According to WC, orthorhombic VTaSe4 (100) (Cmmm) (8.7 Å thick film) has a density of states within about 0.2 eV of the Fermi level of 0.512 states/eV per atom, a spin polarisation near the Fermi level of 67.01 % and a largest spin moment on one atom of 1.479 μB.
At the DFT (LDA) level, orthorhombic HfTiGe2Si2 (110) (F222) (8.7 Å thick film) shows a density of states within about 0.2 eV of the Fermi level of 0.544 states/eV per atom.
According to DFT (LDA), cubic MoSi (001) (P213) (4.8 Å thick film) has a density of states within about 0.2 eV of the Fermi level of 0.683 states/eV per atom.
According to DFT (LDA), a film with its surfaces parallel to the (100) planes of Zr4PtZn (thickness ≈ 11 Å, indexed as {001} in the underlying tetragonal cell, Ta substituted for the outermost Zr) has a density of states within about 0.2 eV of the Fermi level of 1.241 states/eV per atom.
According to RPBE+D3, the (100) surface of tetragonal GaSb (gallium antimonide) (I-4m2) (8.3 Å thick film) has a density of states within about 0.2 eV of the Fermi level of 0.377 states/eV per atom.
At the DFT-r2SCAN level, tetragonal Cu2ZnPbS4 (100) (I-4) (13.9 Å thick film) shows a density of states within about 0.2 eV of the Fermi level of 0.634 states/eV per atom.
At the DFT-PBEsol level, NbWGe2Si2 (Cm) shows a density of states within about 0.2 eV of the Fermi level of 0.271 states/eV per atom.
At the DFT-r2SCAN level, hexagonal vanadium disilicide shows a density of states within about 0.2 eV of the Fermi level of 0.548 states/eV per atom.
According to LDA (VWN), a free-standing 2D crystal of 1T-ferrous chloride (P-3m1) (1-layer-thick film) has a density of states within about 0.2 eV of the Fermi level of 0.829 states/eV per atom, a spin polarisation near the Fermi level of -100 % and a largest spin moment on one atom of 3.493 μB.
According to revPBE, the (10-10) surface of trigonal Nb2C (diniobium carbide) (P-3m1) (5.4 Å thick film) has a density of states within about 0.2 eV of the Fermi level of 0.971 states/eV per atom.
According to DFT (LDA), the (11-20) surface of PbSiGe2 (R3m) (6.3 Å film) has a density of states within about 0.2 eV of the Fermi level of 0.544 states/eV per atom.
According to vdW-DF2, monoclinic CoNiSi2 (P21) has a density of states within about 0.2 eV of the Fermi level of 0.400 states/eV per atom.
According to DFT-PBE, a film with its surfaces parallel to the (111) planes of Ni3Pd (thickness t ≈ 8 Å) has a density of states within about 0.2 eV of the Fermi level of 1.812 states/eV per atom, a spin polarisation near the Fermi level of -81.86 % and a largest spin moment on one atom of 0.729 μB.
At the WC level, the (111) surface of cubic Ba (barium) (Fm-3m) (7.1 Å thick film) shows a density of states within about 0.2 eV of the Fermi level of 1.996 states/eV per atom.
According to DFT (LDA), beta-cobalt aluminide (110) (8.0 Å thick film) has a density of states within about 0.2 eV of the Fermi level of 0.690 states/eV per atom.
At the DFT-r2SCAN level, a film with its surfaces parallel to the (100) planes of TiSi (titanium monosilicide) (approximately 7 Å thick, with Nb on the outermost Ti sites) shows a density of states within about 0.2 eV of the Fermi level of 0.602 states/eV per atom.
At the r2SCAN+rVV10 level, trigonal PbSnSe3 (P3m1) shows a density of states within about 0.2 eV of the Fermi level of 0.218 states/eV per atom.
According to DFT-PBE, a film with its surfaces parallel to the (001) planes of CoPd (~9 Å slab cut parallel to {311} of the cubic parent structure, with Pt occupying the outermost Pd sites) has a density of states within about 0.2 eV of the Fermi level of 1.135 states/eV per atom, a spin polarisation near the Fermi level of -73.07 % and a largest spin moment on one atom of 1.991 μB.
At the DFT (LDA) level, beta-tin (I41/amd) shows a density of states within about 0.2 eV of the Fermi level of 0.445 states/eV per atom and a mean Fermi velocity of 13.27 10⁵ m/s.
At the DFT (LDA) level, a free-standing 2D crystal of trigonal ReSSe (P-3m1) (3-layer stack) shows a density of states within about 0.2 eV of the Fermi level of 0.597 states/eV per atom.
At the PBE+D3 level, Hg2In (I4/mmm) shows a density of states within about 0.2 eV of the Fermi level of 0.374 states/eV per atom and a mean Fermi velocity of 11.87 10⁵ m/s.
According to r2SCAN+SOC, the (10-10) surface of hexagonal ZrS (zirconium monosulfide) (P63/mmc) (11.6 Å thick film) has a density of states within about 0.2 eV of the Fermi level of 0.471 states/eV per atom.
According to DFT (LDA), alpha-zirconium monosilicide (001) (10.6 Å thick film) has a density of states within about 0.2 eV of the Fermi level of 0.698 states/eV per atom.
According to DFT-PBE, the (001) surface of tetragonal AuO2 (gold dioxide) (I41/amd) (4.7 Å thick film) has a density of states within about 0.2 eV of the Fermi level of 1.776 states/eV per atom.
According to DFT-PBE, 1T-nickel ditelluride (10-10) (P-3m1) (6.6 Å thick film) has a density of states within about 0.2 eV of the Fermi level of 0.384 states/eV per atom.
At the DFT (LDA) level, rhombohedral PbSi7 (11-20) (R3m) (3.9 Å thick film) shows a density of states within about 0.2 eV of the Fermi level of 0.332 states/eV per atom.
At the DFT-r2SCAN level, the (110) surface of Ta2W2Mo3 (C2/m) (13.1 Å film) shows a density of states within about 0.2 eV of the Fermi level of 0.641 states/eV per atom.
At the DFT-PBEsol level, a (0001) film of Ti3In (about 7 Å thick, with Hf for the outermost In) shows a density of states within about 0.2 eV of the Fermi level of 1.721 states/eV per atom, a spin polarisation near the Fermi level of 16.16 % and a largest spin moment on one atom of 0.465 μB.
According to DFT-PBE, the (100) surface of γ''-Ni3Nb (I4/mmm) (5.5 Å film) has a density of states within about 0.2 eV of the Fermi level of 1.210 states/eV per atom.
At the DFT-r2SCAN level, the (010) surface of orthorhombic TiAs2 (titanium diarsenide) (Pnnm) (3.3 Å thick film) (remark: doubtful) shows a density of states within about 0.2 eV of the Fermi level of 0.434 states/eV per atom.
According to DFT-PBE, orthorhombic WMoN2 (100) (Imm2) (7.1 Å thick film) has a density of states within about 0.2 eV of the Fermi level of 0.644 states/eV per atom.
According to DFT-PBE, the (110) surface of purple plague (AuAl2) (4.3 Å thick film) (remark: doubtful) has a density of states within about 0.2 eV of the Fermi level of 0.443 states/eV per atom.